Computed values

Q: What does r2SCAN give for zinc-blende GeC (space group F-43m)?
A: The computed maximum bandgap in the neighbourhood of the Fermi energy is 1.895 eV and the computed E_LUMO − E_HOMO is 1.895 eV.

Q: What does HSE06 give for Ta substituting for W (site 1 of 2) in SnWO5 (space group Pm) (1 in 4)?
A: The computed maximum bandgap in the neighbourhood of the Fermi energy is 2.447 eV, the computed E_LUMO − E_HOMO is 0.000 eV, the total magnetization of the cell is 0.999 μB and the max. atomic spin moment m_s is 0.172 μB.